r²SCAN+rVV10 run on triclinic GaSe2 in #2 finished: heat of formation = -0.49 eV atom⁻¹
r2SCAN run on tetragonal TcNi in #123 finished: heat of formation = 0.05 eV atom⁻¹
r2SCAN run on Ca2SiS4 in Pnma finished: heat of formation = -1.77 eV atom⁻¹
HSE06 run on orthorhombic LaYO3 in Pnma finished: heat of formation = -3.59 eV atom⁻¹
HSE06 run on Magnéli phase V5O9 in P-1 finished: heat of formation = -2.65 eV atom⁻¹ [experimental value: formation enthalpy -3380.4 kJ/mol, or -2.5025 eV/atom (298 K)]
r²SCAN+rVV10 run on tetragonal NbRh in #123 finished: heat of formation = -0.45 eV atom⁻¹
r2SCAN run on NbBeH in Cmcm, no spin finished: heat of formation = -0.36 eV atom⁻¹
r²SCAN+U+rVV10 run on orthorhombic VPO4 in #63 finished: heat of formation = -2.56 eV atom⁻¹